compound  symmetry  case  theory  E_vac − E_CBM [eV]
CsPO2H2  Pnma  (100) surface, 12.7 Å film  rSCAN  0.5